Q: What does RPBE give for Ge at the Σ9 (221)[1-10] symmetric tilt grain boundary in bcc Mo (one solute atom per 0.89 nm²) (remark: only its sign in r2SCAN was checked against measurements)?
A: The Δ(2γ_int) per solute atom in the Rice-Wang model, solute at its most stable site on either fracture surface (negative = embrittling) is -0.91 eV.